| Formula | Symmetry | Functional | Result |
|---|---|---|---|
| Fe1 Pd2 Ti1 | I4/mmm | SevenNet-l3i5 (machine-learned potential) | VRH shear modulus G 46.48 GPa; Hill-averaged Young's modulus 129.7 GPa; stiffness matrix element C11 254.7 GPa; stiffness matrix element C12 213.4 GPa; stiffness matrix element C13 155.5 GPa; stiffness matrix element C33 293.4 GPa |
| Cu5 Ir1 | P4/mmm | MACE-MPA-0 (machine-learned potential) | VRH shear modulus G 50.01 GPa; Hill-averaged Young's modulus 135.2 GPa; stiffness matrix element C11 236.6 GPa; stiffness matrix element C12 102.0 GPa; stiffness matrix element C13 136.4 GPa; stiffness matrix element C33 160.0 GPa |
| ordered Cd0.5Hg0.5Se0.25Te0.75 | P1 | PET-OMat-S (machine-learned potential) | VRH shear modulus G 13.09 GPa; Hill-averaged Young's modulus 34.97 GPa; highest Γ-point phonon frequency of the simulation cell 156.0 1/cm; energy per atom referenced to the Amm2 atomic arrangement 2.551 meV per atom; VRH Poisson's ratio 0.336; longitudinal acoustic velocity (polycrystalline average) 2.868 km/s |
| La5TlSe4 | I4/m | PET-OMat-S (machine-learned potential) | VRH shear modulus G 27.25 GPa; Hill-averaged Young's modulus 70.64 GPa; stiffness matrix element C11 123.8 GPa; stiffness matrix element C12 34.19 GPa; stiffness matrix element C13 16.59 GPa; stiffness matrix element C33 137.6 GPa |
| Y3ScAl4O12 | Pm | GGA-PBEsol | VRH shear modulus G 117.7 GPa; Hill-averaged Young's modulus 297.0 GPa; VRH Poisson's ratio 0.261; longitudinal acoustic velocity (polycrystalline average) 8.444 km/s; transverse sound velocity v_t of the polycrystalline aggregate 4.800 km/s |
| Cd1 Pb1 S4 Tl2 | I-42m | GGA-PBEsol | VRH shear modulus G 13.63 GPa; Hill-averaged Young's modulus 35.68 GPa; stiffness matrix element C11 49.77 GPa; stiffness matrix element C12 16.68 GPa; stiffness matrix element C13 17.77 GPa |
| Cr2VWN4 | P3m1 | PET-OMat-S (machine-learned potential) | VRH shear modulus G 55.96 GPa; Hill-averaged Young's modulus 155.8 GPa; stiffness matrix element C11 345.8 GPa; stiffness matrix element C12 244.6 GPa; stiffness matrix element C13 183.3 GPa; stiffness matrix element C33 286.7 GPa |
| Be1 Mg1 O2 | I-42d | BEEF-vdW | VRH shear modulus G 74.05 GPa; Hill-averaged Young's modulus 190.9 GPa; stiffness matrix element C11 240.6 GPa; stiffness matrix element C12 112.3 GPa; stiffness matrix element C13 129.0 GPa |
| Pd5 Ta1 Zn4 | P4/mmm | MACE-MPA-0 (machine-learned potential) | VRH shear modulus G 56.38 GPa; Hill-averaged Young's modulus 149.7 GPa; stiffness matrix element C11 222.0 GPa; stiffness matrix element C12 99.43 GPa; stiffness matrix element C13 122.2 GPa; stiffness matrix element C33 171.8 GPa |
| Sc3PO2 | C2/c | MACE-MPA-0 (machine-learned potential) | VRH shear modulus G 81.78 GPa; Hill-averaged Young's modulus 204.6 GPa; VRH Poisson's ratio 0.251; longitudinal acoustic velocity (polycrystalline average) 7.733 km/s; transverse sound velocity v_t of the polycrystalline aggregate 4.460 km/s; θ_D from the mean sound velocity 622.0 K |
| Cu1 Ir4 | I4/m | MACE-MPA-0 (machine-learned potential) | VRH shear modulus G 139.7 GPa; Hill-averaged Young's modulus 369.0 GPa; stiffness matrix element C11 507.4 GPa; stiffness matrix element C12 258.7 GPa; stiffness matrix element C13 270.0 GPa; stiffness matrix element C33 470.5 GPa |
| In3 Ir1 Nb3 Pd1 | P-6 | SevenNet-l3i5 (machine-learned potential) | VRH shear modulus G 29.63 GPa; Hill-averaged Young's modulus 83.15 GPa; stiffness matrix element C11 183.5 GPa; stiffness matrix element C12 124.9 GPa; stiffness matrix element C13 129.1 GPa; stiffness matrix element C33 156.2 GPa |